Task: estimate the optB88-vdW result for YFeIrSi2 (I-4m2) (-1% biaxial strain in the (001) plane).
Answer: calculated band gap 0.00 eV

Task: estimate the mBEEF result for Cd4Pd2GaAl (P-6m2).
Answer: calculated band gap 0.00 eV

Q: What does HSE06 give for Cd5SnS5Se (Pm) (lattice fixed to that of Pb5SnS5Se)?
A: The calculated band gap is 1.42 eV.

Q: What does LDA give for Ga2BPAs2 (Imm2)?
A: The calculated band gap is 0.35 eV.